{"compound": "LaY2TiO", "space_group": "P4/mmm", "system": "on the lattice of LaY2ZrO", "method": "DFT (LDA)", "magnetic moment [μB per atom]": 0.00}
{"compound": "VZnGa₂", "space_group": "P4/mmm, No. 123", "method": "AM05", "magnetic moment [μB per atom]": 0.10}
{"compound": "LiPr₂Se₃H", "space_group": "Immm, No. 71", "method": "DFT-HSE06", "magnetic moment [μB per atom]": 0.57}
{"compound": "Rh₂Cu₃", "space_group": "I4/mmm, No. 139", "method": "r2SCAN+rVV10", "remark": "doubtful", "magnetic moment [μB per atom]": 0.34}
{"compound": "FePtNi2", "space_group": "F222", "method": "AM05", "magnetic moment [μB per atom]": 1.10}
{"compound": "Ca3CoO6", "space_group": "C2/m", "method": "DFT-r2SCAN", "magnetic moment [μB per atom]": 0.30}
{"compound": "TiAs (titanium monoarsenide)", "space_group": "P6̄m2, No. 187", "system": "-3% biaxial strain in the (0001) plane, other dimensions held", "method": "TPSS", "magnetic moment [μB per atom]": 0.37}
{"compound": "MnRh2Ga", "space_group": "Fm-3m", "system": "-0.75% uniaxial strain along [001]", "method": "BEEF-vdW", "magnetic moment [μB per atom]": 1.05}
{"compound": "Fe₂PtPd", "space_group": "P4/mmm, No. 123", "system": "+2.4% biaxial strain in the (001) plane", "method": "TPSS", "magnetic moment [μB per atom]": 1.72}
{"compound": "CoNi₃Pt₂", "space_group": "P3m1, No. 156", "method": "PBEsol+SOC", "magnetic moment [μB per atom]": 0.69}
{"compound": "NaCeSe₂", "space_group": "R3̄m, No. 166", "method": "LDA+SOC", "magnetic moment [μB per atom]": 0.23}
{"compound": "Pt7Ni", "space_group": "Fm-3m", "system": "+1% biaxial strain in the (001) plane", "method": "optB88-vdW", "remark": "doubtful", "magnetic moment [μB per atom]": 0.22}